Calculated properties

## tetragonal IrAu$_{8}$ in I4/mmm, Cu-on-Au substitution (Cu$_{Au}$) (next to 11 Au and 1 Ir), with 12.5% copper
HISS results
density of states within about 0.4 eV of the Fermi level: 0.359 states/eV per atom

## monoclinic BaCaFeN$_{2}$ in C2/m
PBEsol results
remark: not the ground state
density of states within about 0.2 eV of the Fermi level: 0.359 states/eV per atom
spin polarisation near the Fermi level: 27.80 %
shear modulus (Hill average): 25.12 GPa
Young's modulus (Hill average): 65.93 GPa
largest spin moment on one atom: 1.310 μB
Poisson's ratio (Hill average): 0.312

## cubic calcium zirconium hexafluoride, (001) surface, 8.5 Å thick layer
LDA results
surface energy: 0.39 J/m²

## hexagonal ZrNiCuAl in P$\bar{6}$m2
optPBE-vdW results
computed band gap: 0.00 eV

## Sc2Al3N5 in Imm2, C substituting for N (next to 4 Al), 1 in 25
r2SCAN results
substitution energy: 4.59 eV

## Li2BaMnV2O8 in P-3
r2SCAN results
largest spin moment on one atom: 4.290 μB

## quadruple perovskite YFe$_{4}$Cu$_{3}$O$_{12}$ in Im$\bar{3}$, neutral vacant Fe site (Vac$_{Fe}$), periodic cell with 40 atoms
r2SCAN results
mean outward shift of the defect site's first shell of neighbours: 0.158 Å
largest shift of a host atom: 0.381 Å

## orthorhombic CaCuIn$_{2}$ in Cmcm, Zr-on-Ca substitution (Zr$_{Ca}$), 1 out of 8
PET-OMat-S (machine-learned potential) results
substitution energy: 1.16 eV

## FeCoNi10 in C2/m
SOGGA results
magnetic moment: 0.90 μB per atom

## orthorhombic Zr$_{3}$HfTi$_{2}$Pd$_{6}$ in Cmmm
r²SCAN+SOC results
formation energy: -0.59 eV per atom

## tetragonal WFePt$_{2}$ in P4/mmm, (110) surface, 7.7 Å thick layer
WC results
remark: doubtful: it includes the strain energy of another functional's geometry
surface energy: 2.79 J/m²

## hexagonal KZnP in P$\bar{6}$m2
r²SCAN+rVV10 results
computed band gap: 1.16 eV

## orthorhombic Nb$_{2}$IrPdSi$_{2}$ in Pmc2$_{1}$
r²SCAN+D3(BJ)-ATM results
volume: 14.8 Å³ per atom

## tetragonal MgZrNi$_{2}$Bi$_{2}$ in I$\bar{4}$2d, (110) surface, 4.4 Å thick layer
HSE12s results
computed smallest direct gap: 0.675 eV

## orthorhombic CrPdAs in Pnma
HSE06 results
magnetic moment: 1.07 μB per atom

## tetragonal W$_{5}$MoAl$_{2}$ in P$\bar{4}$m2, neutral vacant Al site (Vac$_{Al}$), periodic cell with 32 atoms
PBEsol results
density of states within about 0.4 eV of the Fermi level: 0.372 states/eV per atom

## Al3As2Sb in P63mc
r2SCAN results
volume: 25.0 Å³ per atom

## monoclinic PdNb$_{2}$Se$_{6}$ in C2/m
HISS results
density of states within about 0.4 eV of the Fermi level: 0.126 states/eV per atom

## S3 Se1 V1 W1 in P3m1, neutral Va_{V} center (next to 3 S and 3 Se), 36-site supercell, all Δμ = 0 relative to the elemental phases
HSE06+D3(BJ) results
remark: doubtful: it includes the strain energy of another functional's geometry
formation energy: 5.26 eV

## trigonal NaLiNb$_{2}$Se$_{4}$ in P$\bar{3}$m1, (10$\bar{1}$0) surface, 12.1 Å thick layer
PBEsol results
surface energy: 1.20 J/m²

## cubic indium(II) telluride (InTe) in Fm$\bar{3}$m, As-on-In substitution (As$_{In}$), with 12.5% arsenic
r2SCAN results
remark: doubtful: this method may have relaxed the cell to another structure than the given one
density of states within about 0.4 eV of the Fermi level: 0.418 states/eV per atom

## monoclinic Mg$_{2}$Cd$_{2}$HgSeTe$_{4}$ in C2
PBEsol results
bulk modulus: 41 GPa

## cubic NbNi$_{5}$ in F$\bar{4}$3m
HSE06 results
density of states within about 0.4 eV of the Fermi level: 0.469 states/eV per atom

## Y2PtAl6Ge4 in R-3m, neutral Ge-on-Al antisite (next to 3 Ge and 1 Pt), 52-atom cell
r2SCAN results
mean outward shift of the defect site's first shell of neighbours: 0.023 Å
largest shift of a host atom: 0.065 Å